Simulation summary

| Crystal | Symmetry | Case | expt. | Functional | Remark | E_surf [J m⁻²] |
|---|---|---|---|---|---|---|
| KSc5Se8 | C2/m, no. 12 | (2 0 -1) surface plane | - | r2SCAN+rVV10 | - | 0.41 |
| GaO4ScZn | P4_322, no. 95 | (1 1 0) surface plane | - | r2SCAN+rVV10 | may be polar | 1.96 |
| Pt8V | I4/mmm, no. 139 | (1 1 0) surface plane | - | r2SCAN meta-GGA | - | 1.87 |
| titanium(IV) oxide(B) | - | (0 0 1) surface plane | TiO2 (rutile, P42/mnm): mean surface energy 2.2 J/m² (surface enthalpy) | r2SCAN meta-GGA | - | 0.62 |
| BRh3Zr | Pm-3m, no. 221 | (2 1 1) surface plane | - | r2SCAN meta-GGA | - | 2.38 |
| Cd6La2Sn3 | P-62m, no. 189 | (10-10) surface plane | - | r2SCAN meta-GGA | - | 0.80 |
| trimanganese tellurate | R-3, no. 148 | (0001) surface plane | - | r2SCAN+U | - | 0.89 |
| InGaBi2 | P-4m2 | (001) surface | - | GGA-PBEsol | - | 0.29 |
| Cd2CuInS4 | I-42m, no. 121 | (1 0 2) surface plane | - | GGA-PBEsol | - | 0.49 |
| chalcopyrite GeSb2Zn | - | (1 0 0) surface plane | - | r2SCAN+rVV10 | - | 0.71 |
| Br6Cs2NaSb | Fm-3m, no. 225 | (2 1 1) surface plane | - | r2SCAN+rVV10 | - | 0.28 |
| GeP4SnZn2 | I-4, no. 82 | (2 1 3) surface plane | - | r2SCAN meta-GGA | may be polar | 0.99 |
| As2CrTi | P-3m1, no. 164 | (01-12) surface plane | - | r2SCAN meta-GGA | - | 1.19 |
| ordered Cd0.8Zn0.2Te | I-4, no. 82 | (1 2 0) surface plane | - | r2SCAN meta-GGA | - | 0.28 |
| Nb5O15Sr4 | C2/m, no. 12 | (4 0 -1) surface plane | - | r2SCAN meta-GGA | - | 1.19 |
| ZrNi3Zn9 | C2/m | (001) surface, no spin | - | r2SCAN meta-GGA | - | 1.39 |